When a slab model of the monoclinic ZrO2 (001) surface (P21/c, free-standing, 6 cation layers) (dopants in the second cation layer: 1 Sn for Zr in a bare 2×1 cell of 54 Å²) is calculated with one-shot HSE06 on r2SCAN+rVV10 orbitals and geometries (remark: not checked against measurements), the solution energy (taking up rutile SnO2 and giving off monoclinic ZrO2) is 0.316 eV per Sn.